Calculated properties

Au<sub>6</sub>CuAl<sub>2</sub> (space group Fmmm, No. 69), (001) surface plane, 12.4 Å thick film | HSEsol | work function φ 4.85 eV
NiCuAl<sub>2</sub> (space group Fm-3m, No. 225), (110) surface plane, 10.3 Å thick film | DFT-r2SCAN | work function φ 4.71 eV
YPt<sub>2</sub>Sn (space group P6<sub>3</sub>/mmc, No. 194), (10-10) surface plane, 3.9 Å thick film | r²SCAN+rVV10+SOC | work function φ 3.89 eV
Ta<sub>3</sub>V<sub>3</sub>Rh<sub>2</sub> (space group R32, No. 155), (10-10) surface plane, 10.0 Å thick film | rMS-RPBEl | work function φ 3.92 eV
HfGe (space group Fm-3m, No. 225), (001) surface plane, 5.4 Å thick film | DFT-HSE06 (remark: doubtful) | work function φ 4.51 eV
Mg5VRh6 (space group Cmmm), (010) surface, 6.5 Å film | N12 | work function φ 3.88 eV
RuPtP, (110) film, about 8 Å thick, with iridium in place of the outermost platinum | DFT-PBEsol | work function φ 4.98 eV
MgLa<sub>2</sub> (space group Cmcm, No. 63), (100) surface plane, 7.6 Å thick film | r²SCAN+D4 | work function φ 2.77 eV
In<sub>4</sub>Sn (space group P4/nbm, No. 125), (101) surface plane, 9.2 Å thick film | SG4 | work function φ 3.86 eV
CaPdBi (space group F-43m), (110) surface, 4.7 Å film | optB88-vdW | work function φ 3.36 eV
YRh<sub>2</sub>Sn (space group I4/mmm, No. 139), (100) surface plane, 4.5 Å thick film | TM | work function φ 3.53 eV
Ta<sub>2</sub>WMoC<sub>4</sub> (space group P3m1, No. 156), (11-20) surface plane, 4.4 Å thick film | SG4 | work function φ 4.11 eV
Ca<sub>2</sub>Cu<sub>2</sub>Sn (space group C2/c, No. 15), (010) surface plane, 8.4 Å thick film | DFT (LDA) | work function φ 3.43 eV
LuCd, (110) film, about 13 Å thick, with mercury in place of the outermost cadmium | HISS+SOC | work function φ 3.90 eV
Co<sub>4</sub>Zn (space group I4/m, No. 87), (110) surface plane, 11.8 Å thick film | HISS (remark: doubtful: the cells may be in different spin or electronic states, so their differences needn't come from the stated change) | work function φ 4.21 eV
RuRhPtAl<sub>3</sub> (space group Amm2, No. 38), (010) surface plane, 8.3 Å thick film | mBEEF | work function φ 4.99 eV
ordered Zr<sub>0.25</sub>Ti<sub>0.75</sub>Te<sub>2</sub>, Bi substitutional on Te (Bi<sub>Te</sub>) (next to 3 Ti) in a sheet, sublattice concentration 1/24 | DFT-r2SCAN (remark: doubtful) | work function φ 5.18 eV
ZrBi (space group P2<sub>1</sub>3, No. 198), (001) surface plane, 5.8 Å thick film | DFT (LDA) | work function φ 4.70 eV
NiVO<sub>4</sub> (space group C2/m, No. 12), (001) surface plane, 12.0 Å thick film | DFT-PBEsol (remark: doubtful) | work function φ 6.27 eV
LaPtAlSi2 (space group I4mm), (100) surface, 13.0 Å film | r²SCAN+SOC | work function φ 3.94 eV
epsilon-Ti2N (space group P42/mnm), (001) surface, 7.5 Å film | DFT-PBEsol | work function φ 3.19 eV
Cu2Sb2S5, Ti substituting for Sb in a sheet, 1 in 8 | HISS+SOC (remark: doubtful) | work function φ 6.66 eV
LaIrZn, (11-20) film, about 11 Å thick, with Co for the outermost Ir | DFT-PBEsol | work function φ 3.33 eV
Y<sub>2</sub>PtAg (space group P4/mmm, No. 123), (110) surface plane, 9.9 Å thick film | HSEsol | work function φ 3.19 eV